First-principles data

Calculations on β-MgPd3 with PET-OMAD-S (machine-learned potential) yield a polycrystalline longitudinal elastic wave velocity v_l of 4.634 km/s, a transverse sound velocity v_t of the polycrystalline aggregate of 2.133 km/s and a θ_D from elastic constants of 290.8 K.
Calculations on InSc2BN4 in Cmmm with DFT (PBE) (remark: without LO-TO splitting) yield a top zone-centre optical mode of 681 1/cm.
With DFT (PBE), we obtain for a free-standing 2D crystal of BiSbTe3 a valence band maximum below the vacuum level of 5.2 eV.
With PET-OMat-S (machine-learned potential), we obtain for HfSi7C8 in P3m1 a min. optical phonon freq. at Γ (imag. as negative) of -71.82 1/cm.
With DFT (PBE), we obtain for ordered Mg0.5Zn0.5O in P3m1 (-1% biaxial strain parallel to (0001)) a mean atomic volume of 12 Å³/atom.
In experiments on unstrained CdSe (zincblende, F-43m), the band gap is 1.7 eV (300 K). Calculations on zinc-blende CdSe in F-43m (+1% biaxial strain parallel to (001)) with PBEsol0 yield a calculated energy band gap of 1.8 eV.
With PBE+D3(BJ), we obtain for Be2AsI in P3m1 a calculated energy band gap of 1.2 eV.
With r2SCAN+D3(BJ), we obtain for MoNbS4 in P-3m1 (-1.6% biaxial strain parallel to (0001)) a mean atomic volume of 18 Å³/atom.
Calculations on NbVCSi in R3m with vdW-DF2 (remark: doubtful: it includes the strain energy of another functional's geometry) yield a formation energy per atom of -0.2 eV per atom.
With DFT (PBEsol), we obtain for K2S2O4ClF in Pm (-2% uniaxial strain along [100]) a cell length a of 4.857 Å, a b lattice parameter of 5.583 Å, a unit-cell edge length c of 7.693 Å, a ρ of 2.165 g/cm³, an avg. NN distance r_NN of 1.889 Å and a distance from chlorine to the closest atom in its first coordination shell of 2.528 Å.
Calculations on InAg in C2/m (+3% biaxial strain in (001), no Poisson relaxation) with DFT (PBEsol) yield a min. optical phonon freq. at Γ (imag. as negative) of 61.14 1/cm.
Calculations on Ba2SrTi3O9 in Pmm2 (+1.5% shear strain between [100] and [001]) with DFT (PBE) (remark: doubtful: the cells may differ in a second way, such as a distortion that only some of them made, so their differences needn't come from the stated change) yield an electron effective mass m* of 0.74 m_e.